Formula  Symmetry  System  Functional  Remark  E_bind (> 0 attractive, < 0 repulsive) [eV]
Ru (elemental ruthenium)  P6_3/mmc, hexagonal  pair of off-center substitutional Cl atoms on Ru sites, 96-site supercell, 3.22 Å apart on lattice sites 3.79 Å apart, no shared host neighbours, each Cl beside 3 Ru  r²SCAN  this method missed its lab check on indium's pairs in Cu and Ag; may include binding to the vacancy beside Cl  0.168